[LDA] Sn2PbSi in P3m1: density of states within about 0.2 eV of the Fermi level = 0.198 states/eV per atom
[AM05] monoclinic B₃AlN₃As in #8: density of states within about 0.2 eV of the Fermi level = 0.027 states/eV per atom
[LDA (VWN)] tetragonal VNb₂Mn₃ in #123, using the TaNb₂Mn₃ cell parameters: density of states within about 0.2 eV of the Fermi level = 0.429 states/eV per atom
[WC] Y3Rh2Ag in P4/mmm, +1.5% biaxial strain in the (001) plane (remark: doubtful): density of states within about 0.2 eV of the Fermi level = 0.715 states/eV per atom, energy relative to the unstrained cell = 2.420 meV/atom